{"compound": "ordered Ti0.5Zr0.5N", "space_group": "P-6m2", "method": "WC", "electronic density of states near the Fermi level (within about 0.2 eV) [states/eV per atom]": 0.262}
{"compound": "Ti2PtCo", "space_group": "P4/mmm", "method": "PBE", "electronic density of states near the Fermi level (within about 0.2 eV) [states/eV per atom]": 1.264}
{"compound": "B27 TiSi", "system": "at a pressure of 5 GPa", "method": "MS2", "electronic density of states near the Fermi level (within about 0.2 eV) [states/eV per atom]": 0.264}
{"compound": "Cs2CuBiI6", "space_group": "P4/mmm", "method": "PBEsol", "remark": "doubtful", "electronic density of states near the Fermi level (within about 0.2 eV) [states/eV per atom]": 0.202}
{"compound": "GeSe", "space_group": "F-43m", "method": "LDA", "electronic density of states near the Fermi level (within about 0.2 eV) [states/eV per atom]": 0.185, "⟨vF⟩ [10⁵ m/s]": 3.264}
{"compound": "TiOF", "space_group": "R-3m", "system": "+1% biaxial strain in the (0001) plane", "method": "PBE", "electronic density of states near the Fermi level (within about 0.2 eV) [states/eV per atom]": 0.711, "spin polarization near EF [%]": 97.72, "largest atomic spin magnetic moment [μB]": 0.810}
{"compound": "SbB3N4", "space_group": "Imm2", "method": "LDA", "electronic density of states near the Fermi level (within about 0.2 eV) [states/eV per atom]": 0.213}
{"compound": "TiGaO3", "space_group": "R3c", "method": "PBEsol", "electronic density of states near the Fermi level (within about 0.2 eV) [states/eV per atom]": 0.561, "spin polarization near EF [%]": 96.52, "largest atomic spin magnetic moment [μB]": 0.652}
{"compound": "Pt4GeSi3", "space_group": "Pm", "system": "-1.5% uniaxial strain along [010], other dimensions held", "method": "PBEsol", "electronic density of states near the Fermi level (within about 0.2 eV) [states/eV per atom]": 0.230, "total energy per atom referenced to zero strain [meV atom⁻¹]": 2.760, "uniaxial stress (tension positive) [GPa]": -3.876}
{"compound": "TiMoS3Se", "space_group": "P3m1", "system": "-0.5% axial strain in the [11-20] direction", "method": "r2SCAN+rVV10", "remark": "doubtful: the average over energy may be far from the value at the Fermi level itself, and can even change the other way", "electronic density of states near the Fermi level (within about 0.2 eV) [states/eV per atom]": 0.110}
{"compound": "PtCdSi", "space_group": "F-43m", "method": "rVV10", "electronic density of states near the Fermi level (within about 0.2 eV) [states/eV per atom]": 0.431, "⟨vF⟩ [10⁵ m/s]": 9.397}
{"compound": "TiCrC2", "space_group": "R-3m", "system": "(11-20) plane strained biaxially by +0.8%", "method": "r²SCAN", "electronic density of states near the Fermi level (within about 0.2 eV) [states/eV per atom]": 0.438, "⟨vF⟩ [10⁵ m/s]": 3.121}